We ran DFT (r2SCAN) on Nb2Rh (I4/mcm, tetragonal) and found that its cell parameter a is 6.258 angstrom, its unit-cell parameter c is 5.235 angstrom, its theoretical density is 9.355 g/cm³, its mean distance to the closest neighbouring atom is 2.676 angstrom and its closest atom–atom distance is 2.617 angstrom.